## Ru₂CoNiSi₈ (C2/m)
GGA-PBE results
volume per atom: 14.0 Å³/atom

## scheelite-type zirconium orthogermanate
GGA-PBE results
calculated bandgap energy: 3.98 eV

## ordered W₀.₅Mo₀.₅Al₅ (P312), cadmium-for-aluminum substitution (site 5 of 5), site fraction 1/40
PET-OMat-S (machine-learned potential) results
ΔE_sub: 1.38 eV

## Ga₃PAs₂ (Imm2), neutral phosphorus-on-gallium antisite defect (next to 3 As and 1 P), 30-atom supercell, referenced to the pure elements
r²SCAN+D3(BJ)-ATM results
remark: doubtful: it includes the strain energy of another functional's geometry
defect formation energy: 3.03 eV